compound & space group & system & functional & remark & defect formation energy [eV] \\
\hline
λ-MnO2 & - & neutral missing O atom (VO), 24-atom cell, O-rich & DFT-LDA & not the ground state; doubtful: it includes the strain energy of another functional's geometry & 3.9 \\
HfWSi & Pnma & neutral missing W atom (VW), 24-atom cell, from the pure elements & DFT (PBEsol) & - & 2.3 \\
CdSn2Te3 & I4/mmm & neutral missing Cd atom (VCd), 30-atom cell, from the pure elements & optPBE-vdW & doubtful: it includes the strain energy of another functional's geometry & 0.7 \\
Sc2InN3 & P2/m & neutral In on the Sc site (InSc) (site 1 of 3), 24-atom cell, from the pure elements & OFR2 & doubtful: it includes the strain energy of another functional's geometry & 4.3 \\
V12MnAl3 & Pmmm & neutral missing Al atom (Va_Al) (site 1 of 2), 32-atom cell, from the pure elements & DFT (PBEsol) & - & 3.8 \\
TaNb2ReS8 & Imm2 & neutral Re-on-S antisite (site 2 of 4), 24-atom cell, from the pure elements & r2SCAN+rVV10 & - & 4.7 \\
La3Y2LuO9 & P3m1 & neutral missing Y atom (VY) (site 1 of 2), 30-atom cell, from the pure elements & DFT (r2SCAN) & - & 12.3 \\
PbCdSn2Te4 & P2/m & neutral missing Sn atom (VSn) (site 1 of 2), 32-atom cell, from the pure elements & hybrid DFT (HSE06) & doubtful: it includes the strain energy of another functional's geometry & 0.9 \\